Computed values

DFT-HSE06 predicts that Al on La's site next to a vacancy of O in hexagonal La2O3 [P-3m1] (charge -1, spin 1/2, on the O site with 4 La at a mean 2.39 Å, about Cs symmetry, nucleus: La with 7 O at 2.36 to 2.83 Å, 3.79 Å from the atom with the most spin, mean of 2 alike) (remark: hardly checked against measurements for such a metal; the orbital term is left out, and may be large; the isotropic part lacks core polarization) has a ¹³⁹La isotropic hyperfine coupling constant of -6.80 MHz and a lanthanum-139 axial hyperfine parameter b (with A∥ = a + 2b) of 1.42 MHz.